Simulation summary

wurtzite BeO, F-on-O substitution (F_O), total spin moment of 0 μB in the +1 charge state and 1 μB in the 0 charge state by r2SCAN (remark: one charge is never the lowest (negative U)) -> mass-weighted displacement ΔQ between charge states +1 and 0 2.69 amu^½ Å, largest atomic displacement between the +1 and 0 charge states 0.51 Å